{"formula": "monoclinic Pr3IrTe4", "sg": "Cc", "xc": "r2SCAN+rVV10", "density ρ [g/cm^3]": 8.13, "formation energy with respect to competing phases [meV per atom]": 51}
{"formula": "triclinic CaY5Si6Te18", "sg": "P1", "xc": "r2SCAN+rVV10", "density ρ [g/cm^3]": 4.98, "formation energy with respect to competing phases [meV per atom]": 34, "cohesive energy [eV/atom]": 4.13, "electronic density of states at the Fermi level N(E_F) [per eV per atom]": 0.38}
{"formula": "chalcopyrite GaAs0.5P0.5", "xc": "DFT-r2SCAN", "density ρ [g/cm^3]": 4.75, "formation energy with respect to competing phases [meV per atom]": 3, "cohesive energy [eV/atom]": 3.47}
{"formula": "tetragonal Cu2AlBTe4", "sg": "I-4", "xc": "DFT-r2SCAN", "density ρ [g/cm^3]": 5.73, "formation energy with respect to competing phases [meV per atom]": 93, "cohesive energy [eV/atom]": 3.47}
{"formula": "hexagonal HfFe2Be3", "sg": "P6/mmm", "xc": "DFT-r2SCAN", "density ρ [g/cm^3]": 7.55, "formation energy with respect to competing phases [meV per atom]": 137, "cohesive energy [eV/atom]": 4.62, "electronic density of states at the Fermi level N(E_F) [per eV per atom]": 0.54}
{"formula": "tetragonal LaGaN", "sg": "P4/nmm", "xc": "DFT (LDA)", "density ρ [g/cm^3]": 7.15, "formation energy with respect to competing phases [meV per atom]": 90, "electronic density of states at the Fermi level N(E_F) [per eV per atom]": 0.31}
{"formula": "tetragonal Hg3Te2Se", "sg": "P4_2/mmc", "xc": "r2SCAN+rVV10", "density ρ [g/cm^3]": 6.31, "formation energy with respect to competing phases [meV per atom]": 156, "cohesive energy [eV/atom]": 1.69, "electronic density of states at the Fermi level N(E_F) [per eV per atom]": 0.01}
{"formula": "triclinic Lu2BiSc(BO3)4", "sg": "P1", "xc": "DFT-r2SCAN", "density ρ [g/cm^3]": 5.98, "formation energy with respect to competing phases [meV per atom]": 22, "cohesive energy [eV/atom]": 6.65}
{"formula": "rhombohedral Ti29O14N21", "sg": "R-3", "xc": "DFT-r2SCAN", "density ρ [g/cm^3]": 4.89, "formation energy with respect to competing phases [meV per atom]": 43, "cohesive energy [eV/atom]": 6.67, "electronic density of states at the Fermi level N(E_F) [per eV per atom]": 0.29}
{"formula": "tetragonal WO3", "sg": "P-42_1m", "xc": "DFT-r2SCAN", "density ρ [g/cm^3]": 6.85, "formation energy with respect to competing phases [meV per atom]": 32, "cohesive energy [eV/atom]": 6.40, "measured": "WO3 (P21/c): cohesive energy 2439.8 kJ/mol (standard enthalpy of atomisation at 298 K); WO3 (monoclinic, P21/c): density 7.2 g/cm³"}
{"formula": "cubic TiCoGe", "sg": "F-43m", "xc": "DFT-r2SCAN", "density ρ [g/cm^3]": 6.70, "formation energy with respect to competing phases [meV per atom]": 112, "cohesive energy [eV/atom]": 4.87, "electronic density of states at the Fermi level N(E_F) [per eV per atom]": 0.88}
{"formula": "CrTa5Te4", "sg": "Cmmm", "xc": "r2SCAN+rVV10", "density ρ [g/cm^3]": 11.21, "formation energy with respect to competing phases [meV per atom]": 171, "cohesive energy [eV/atom]": 5.71, "electronic density of states at the Fermi level N(E_F) [per eV per atom]": 0.42}